Simulation summary

| compound | space group | case | method | theoretical band gap [eV] |
|---|---|---|---|---|
| Ni2MgCa2 | No. 71 | (100) face, film thickness 8.3 Å | HSE06 | 0.00 |